First-principles data

[DFT (r2SCAN)] cubic CrSi (001) surface (P2_13, no. 198), 4.5-Å-thick slab (remark: doubtful: it includes the strain energy of another functional's geometry): surface energy per unit area = 1.9 J/m^2
[MS2] rhombohedral ordered CrCl1.5Br1.5 (R3, no. 146), two-dimensional crystal, 1 monolayer: net magnetic moment μ = 0.8 μB per atom
[DFT (PBE)] monoclinic InAlPBi (Cm, no. 8): lattice parameter a = 7.592 Å, lattice parameter b = 4.383 Å, c = 7.561 Å, density = 5.348 g/cm^3, mean nearest-neighbor separation = 2.532 Å, mean separation ⟨d⟩ between phosphorus and its 4 closest neighbors = 2.583 Å
[DFT (PBEsol)] Al2NP (R3m), neutral N interstitial, under -1.5% of biaxial strain in the (0001) plane (on the ordered crystal's own axes), 28-atom cell, from the pure elements: defect formation energy = -0.3 eV
[DFT (PBEsol)] alpha-CdSO4 (100) surface, 16.3-Å-thick slab: IP = 7.6 eV
[PBE+SOC] GaAlP2 (Pmc21), (010) surface, 20.2 Å film: IP = 5.5 eV
[DFT (PBEsol)] InN (F-43m) (remark: doubtful): longitudinal wave speed cL in a polycrystal = 5.395 km s⁻¹, transverse sound velocity vt of the polycrystalline aggregate = 2.665 km s⁻¹, Debye temperature from elastic constants = 357.3 K; vs experiment: InN (P63mc): Debye temperature = 660 K (298 K)
[DFT (PBEsol)] orthorhombic MnVP2 (010) surface (Pmn2_1, no. 31), 10.6-Å-thick slab (remark: doubtful): mean nearest-neighbor separation = 2.298 Å, separation of the film's two opposite outermost atomic planes = 9.532 Å, minimum atomic pair distance r_min = 2.280 Å
[PBE0@PBE] monoclinic In2SnSiO7 (Cm, no. 8): calculated band gap = 4.4 eV
[hybrid DFT (HSE06)] trigonal In2GaN3 (P3m1, no. 156), V_In⁰ (site 1 of 4), 36 atoms per supercell: calculated width of the largest electronic gap close to EF = 0.764 eV, calculated electronic gap between occupied and empty levels = 0.764 eV, total spin magnetic moment of the cell = 2.999 μB, largest local spin magnetic moment μ_spin = 0.531 μB
[PET-OMat-S (machine-learned potential)] trigonal GeSi4C4Sn (P3m1, no. 156), C_Si⁰ (site 2 of 4), vs. pure elements, 30 atoms/cell: defect formation energy = 4.2 eV
[DFT (PBEsol)] Mg3As2 (Pn-3m): conduction-band effective mass = 0.08 m_e
[DFT (PBEsol)] MgO (Fm-3m), (110) surface, 6.0 Å film: CBM depth below vacuum = 2.8 eV; vs experiment: MgO (Fm-3m): electron affinity = 0.85 eV
[PET-OMat-S (machine-learned potential)] L12 Fe3Ni (111) surface, 4.0-Å-thick slab: surface energy per unit area = 2.2 J/m^2
[DFT (PBEsol)] rhombohedral Al4C3 (R-3m, no. 166), V_C⁰ (6-fold site), 28 atoms per supercell: avg. 1NN radial relaxation around the defect (+ outward, − inward) = 0.012 Å, greatest distance moved by any host atom = 0.039 Å
[SevenNet-l3i5 (machine-learned potential)] SrCaW2O8 (I-4): modulus of rigidity (Hill average) = 26.06 GPa, Young's modulus E in the Hill approximation = 68.98 GPa, elastic stiffness c11 = 112.7 GPa, elastic stiffness c12 = 54.27 GPa, elastic stiffness c13 = 40.47 GPa, elastic stiffness c33 = 95.24 GPa
[DFT (PBE)] GeSi3O8 (C2/m), neutral Si vacancy (site 1 of 2), 36-atom cell, from the pure elements: defect formation energy = 13.7 eV
[DFT (PBEsol)] cubic perovskite KMnF3 (Pm-3m), Cs substituting for K, 1 in 8: total spin magnetic moment of the cell = 0.000 μB, largest local spin magnetic moment μ_spin = 4.369 μB
[GFN1-xTB (tight binding)] orthorhombic ordered Sn0.5Si0.5 (Cmc2_1, no. 36): volume per atom = 27 Å³/atom
[PET-MAD-S 1.6+D3(BJ) (machine-learned potential)] gamma-CuI (F-43m), (110) surface, 10.6 Å film: surface energy per unit area = 0.3 J/m^2
[DFT (PBEsol)] WMoSTe3 (P3m1), neutral S vacancy, under +2.4% of biaxial strain in the (0001) plane (on the ordered crystal's own axes), 24-atom cell (remark: doubtful): total spin magnetic moment of the cell = 0.113 μB, largest local spin magnetic moment μ_spin = 0.047 μB
[DFT (LDA)] rock-salt TiN (Fm-3m) (remark: doubtful: it includes the strain energy of another functional's geometry): E_f = -2.2 eV atom⁻¹; vs experiment: formation enthalpy = -338 kJ/mol (rock-salt (B1), 293 K)
[PBE+D3(BJ)] cubic Ag2O (111) surface (Pn-3m, no. 224), 10.9-Å-thick slab: CBM depth below vacuum = 4.6 eV
[PET-OMat-S (machine-learned potential)] monoclinic TiSnSSe3 (Cm, no. 8) (remark: doubtful: it includes the strain energy of another functional's geometry): E_f = -0.7 eV atom⁻¹